First-principles data

| Compound | Symmetry | Method | Shear modulus [GPa] | Young's modulus [GPa] |
|---|---|---|---|---|
| Cs10CrAs14O4I2 | P1 | r²SCAN+rVV10 | 4 | 11 |
| MnGaAlTe4 | Pmn21 | r²SCAN+rVV10 | 15 | 40 |
| Mn2NiGa | P4/nmm | r2SCAN | 58 | 150 |
| Cs3FeI5 | I4/mcm | r²SCAN+U+rVV10 | 7 | 17 |